With PBEsol, we obtain for Sc$_5$In$_2$N$_7$ [No. 71] (-1.6% [100] uniaxial strain) a lattice constant a of 3.160 Å, a lattice constant b of 4.552 Å, a lattice constant c of 22.38 Å, a density of 5.700 g/cm³, a mean distance to the nearest neighbour of 2.220 Å and a shortest distance from Sc to its first shell of neighbours of 2.183 Å.
With PBE+U, we obtain for Ag$_3$MnF$_6$ [No. 148] a lattice constant a of 9.905 Å and a lattice constant c of 11.21 Å.
With PBEsol, we obtain for Bi$_2$FeAlO$_6$ [No. 146] a lattice constant a of 5.474 Å, a lattice constant c of 13.56 Å, a density of 8.451 g/cm³, a mean distance to the nearest neighbour of 1.996 Å, a shortest distance from Bi to its first shell of neighbours of 2.307 Å and a longest distance from Bi to its first shell of neighbours of 2.458 Å.
Measurements on HfTiO4 (Pbcn) find a density of 7.21 g/cm³. With PBEsol, we obtain for hafnium titanate (HfTiO$_4$) [No. 18] a lattice constant a of 4.693 Å, a lattice constant b of 5.062 Å, a lattice constant c of 5.608 Å, a density of 7.238 g/cm³, a mean distance to the nearest neighbour of 1.951 Å and a shortest distance from O to its first shell of neighbours of 1.894 Å.
Calculations on Co$_2$Ni$_2$SiGe [No. 187] (under 4 GPa pressure) with PBE yield a lattice constant a of 3.940 Å, a lattice constant c of 4.952 Å, a density of 8.380 g/cm³, a mean distance to the nearest neighbour of 2.328 Å, a shortest distance from Co to its first shell of neighbours of 2.275 Å and a longest distance from Co to its first shell of neighbours of 2.600 Å.
Calculations on Fe4Co3Ni [Im-3m] (-2% uniaxial strain along [111]) with PBE yield a lattice constant a of 5.664 Å, a density of 8.390 g/cm³, a mean distance to the nearest neighbour of 2.412 Å, a shortest distance from Fe to its first shell of neighbours of 2.412 Å, a longest distance from Fe to its first shell of neighbours of 2.466 Å and a mean transverse strain of 0.474 %.
With PBEsol, we obtain for In$_5$Al$_3$P$_7$As [No. 8] (biaxial ε$_∥$ = +1.5%, (001) plane) a lattice constant a of 8.241 Å, a lattice constant b of 8.254 Å, a lattice constant c of 12.02 Å, a density of 4.093 g/cm³, a mean distance to the nearest neighbour of 2.464 Å and a shortest distance from In to its first shell of neighbours of 2.539 Å.
Calculations on TmMn$_4$B$_4$ [No. 86] with PBE yield a lattice constant a of 6.986 Å and a lattice constant c of 3.926 Å.